Computed values

The point defect Re_{Ga} in monoclinic InGaZnO₄ [P2/m] (Ga and Zn ordered in rows, charge +3, spin 1/2, about Cs symmetry, nucleus: In with 6 O at 2.14 to 2.38 Å, 3.74 Å from the atom with the most spin) was studied in DD-PBE0 on HSE06 geometries (remark: the isotropic part lacks core polarization), where its isotropic ¹¹⁵In hyperfine coupling a equals 19.7 MHz and its axial ¹¹⁵In hyperfine coupling b (A∥ = a + 2b) equals 4.03 MHz.

The point defect Cu_{In} in c-In₂O₃ (charge -1, spin 1/2, on the In site with 6 O at a mean 2.19 Å, about C2 symmetry, nucleus: In with 6 O at 2.11 to 2.22 Å, 3.4 Å from the atom with the most spin, mean of 2 alike) was studied in DD-PBE0 on HSE06 geometries (remark: the isotropic part lacks core polarization), where its isotropic ¹¹⁵In hyperfine coupling a equals -10.4 MHz and its axial ¹¹⁵In hyperfine coupling b (A∥ = a + 2b) equals 0.32 MHz.